rev-vdW-DF2 gives Sr<sub>2</sub>InN [#63] a magnetic moment per atom of 0.00 μB per atom.
r²SCAN gives yttrium fluoride [#63] (temperature: 300) a largest principal value of the r2SCAN BTE lattice thermal conductivity tensor at 300 K of 6.61 W m-1 K-1, a lattice thermal conductivity along the least conductive direction at 300 K (r2SCAN) of 5.24 W m-1 K-1, a r2SCAN anisotropy ratio (max/min) of the lattice thermal conductivity κ<sub>L</sub> at 300 K of 1.3, an isotropic average of the lattice thermal conductivity tensor at 300 K without isotopic disorder (phonon Boltzmann equation, r2SCAN meta-GGA) of 6.11 W m-1 K-1, a mean phonon Γ/ω at 300 K (r2SCAN BTE) of 2.6 % and a mean free path above which phonons carry half of the heat at 300 K (Boltzmann transport, r²SCAN) of 10.3 nm.
GGA-PBEsol gives LiCa2CuSb4 [P-4m2] a magnetic moment per atom of 0.00 μB per atom.
r²SCAN gives Li<sub>6</sub>TiSi<sub>2</sub>O<sub>9</sub> [#36] a clamped-ion permittivity ε<sub>∞</sub> computed with the r2SCAN functional of 2.81.